Computed values

CoNiSi₄ (P4/mmm, tetragonal) by PBE (remark: doubtful: it includes the strain energy of another functional's geometry) → E_f -0.4 eV/atom
PbHfO₃ (P4mm, tetragonal) by PBE (remark: doubtful: it includes the strain energy of another functional's geometry) → E_f -2.5 eV/atom
CdSiH3F3 (Pmmm) by SevenNet-l3i5 (machine-learned potential) → E_f -1.2 eV/atom
Ti₂TaNbN₄ (R3m, rhombohedral) by PET-OMAD-S (machine-learned potential) → E_f -1.6 eV/atom
ZrRuN₂ (R3̄m, rhombohedral) by PW91 → E_f -1.0 eV/atom
Ga₂AlAs₃ (Cm, monoclinic) by AM05 → E_f -0.4 eV/atom
Ga4AlP2As3 (R3m) by LDA → E_f -0.4 eV/atom
AuAlTe2 (P-3m1) by PET-OMat-S (machine-learned potential) → E_f -0.1 eV/atom
Al4Ga4Sb5As3 (P3m1) by PBE+D3 (remark: doubtful: it includes the strain energy of another functional's geometry) → E_f -0.2 eV/atom
CdLa₂P₂Te (P6̄m2, hexagonal) by optB88-vdW → E_f -1.0 eV/atom
ordered W₀.₅Mo₀.₅Si₂ (P2, monoclinic) by PBE (remark: doubtful: it includes the strain energy of another functional's geometry) → E_f -0.4 eV/atom
Ta₂Nb₄C₃ (C2/m, monoclinic), C2/m configuration, 39% heteroatomic pairs by r²SCAN → E_f -0.7 eV/atom